Compound & Space group & Theory & Mean electron mass [m_e] \\
\hline
F7 O5 V4 & P1 & r²SCAN+U & 2.10 \\